Simulation summary

1. low-density non-crystalline InGaZnO4 (mass density 4.75 g/cm³), O atom (bonded to 3 In and 1 Zn; 2.93 Å from the defect) at an O vacancy holding one H (charge +1; as H on metal; the missing O was bonded to 2 In and 1 Ga; nearest metals Ga at 1.8 Å, In at 2.3 Å, In at 2.7 Å, Zn at 3.2 Å and In at 3.5 Å): DFT-r2SCAN (remark: such values missed their lab check; a learned potential made the glass) ¹⁷O quadrupole coupling C_Q (eQV_zz/h) 2.24 MHz, EFG asymmetry parameter η 0.73
2. amorphous phase of In-Ga-Zn-O with 2:2:1 cation stoichiometry, O atom (bonded to 3 In and 1 Zn; 3.46 Å from the defect) at interstitial H (charge -1; as H on metal; nearest metals In at 1.8 Å, Ga at 1.9 Å, Zn at 3.3 Å, In at 3.4 Å and In at 3.4 Å): DFT-r2SCAN (remark: such values missed their lab check; a learned potential made the glass; usually not the lowest form at this charge; includes a lasting rearrangement of the glass) ¹⁷O quadrupole coupling C_Q (eQV_zz/h) 2.46 MHz, EFG asymmetry parameter η 0.17
3. amorphous phase of In-Ga-Zn-O with 4:2:3 cation stoichiometry, O atom (bonded to 4 In; 2.44 Å from the defect) at an O vacancy holding two H (charge +2; as one H on metal and a hydroxyl; the missing O was bonded to 3 In; nearest metals In at 2.1 Å, In at 2.5 Å, Zn at 2.8 Å, In at 2.9 Å and Zn at 3.4 Å): DFT-r2SCAN (remark: such values missed their lab check; a learned potential made the glass) ¹⁷O quadrupole coupling C_Q (eQV_zz/h) 2.81 MHz, EFG asymmetry parameter η 0.83
4. amorphous phase of In-Ga-Zn-O with 4:1:1 cation stoichiometry, O atom (bonded to 3 In; 3.02 Å from the defect) at interstitial H (charge +1; as a hydroxyl; nearest metals Zn at 2.5 Å, In at 2.6 Å, Ga at 2.6 Å, In at 2.7 Å and In at 3.0 Å): DFT-r2SCAN (remark: such values missed their lab check; a learned potential made the glass) ¹⁷O quadrupole coupling C_Q (eQV_zz/h) 3.20 MHz, EFG asymmetry parameter η 0.56